DFT results

With PET-MAD-S 1.6 (machine-learned potential), we obtain for Cd1 Pb1 S3 Sn1 (Pm) a formation energy from the elements of -0.60 eV atom⁻¹.
With HSE06+D3(BJ), we obtain for the (010) surface of H-LaBO3 (P2_1/m) (5.1 Å thick layer) an EA of 2.38 eV.